Computed values

formula; space group; functional; electron effective mass m* [m₀]
InGa2P2As; Imm2; LDA; 0.06
Mg3Zn2Se5; I-4m2; r²SCAN; 0.18